Computed values

| crystal | space group | system | functional | remark | calculated band gap [eV] | experiment |
|---|---|---|---|---|---|---|
| LaScP | I4/mmm, no. 139 | - | HSE06 | - | 0.00 | - |
| Mg₃S₂Se(100) surface | Immm, no. 71 | 9.3 Å thick | GW (G0W0@PBEsol) | - | 2.81 | - |
| HfTiN₂(010) surface | Pmmn, no. 59 | 8.7 Å thick | WC | - | 0.00 | - |
| Ta₃Al(010) surface | Cmcm, no. 63 | 14.2 Å thick | HISS+SOC | - | 0.00 | bulk Ta3Al (phase not stated): band gap = 0 eV (metallic, no gap) |
| Sr2Rh | Fm-3m | (111) surface, 8.3 Å film | HISS | - | 0.00 | - |
| Zr₃AlN(110) surface | Cmcm, no. 63 | 6.4 Å thick | PBEsol | - | 0.00 | - |
| Rb₂LiCrI₆(101̄0) surface | P3̄m1, no. 164 | 6.8 Å thick | r²SCAN+SOC | doubtful: differences from other cells or methods may come from unequal k-meshes, smearings or other settings | 1.33 | - |
| PdNb₂S₃Se₃ | Cm, no. 8 | - | rev-vdW-DF2 | - | 0.00 | - |